| crystal | symmetry | theory | result |
|---|---|---|---|
| C22H26O6S | Amm2 | r2SCAN+rVV10 | formation energy per atom -0.19 eV per atom |
| gold tantalum fluoride AuTa<sub>2</sub>F<sub>12</sub> | P-1 | r2SCAN+rVV10 | pressure coefficient of the band gap dE_g/dP -37.4 meV/GPa; theoretical volume deformation potential of the band gap a<sub>V</sub> 0.64 eV; theoretical volume deformation potential of the minimum direct band gap 1.06 eV; logarithmic derivative of the magnetic moment with respect to volume 0.03; B 17.0 GPa |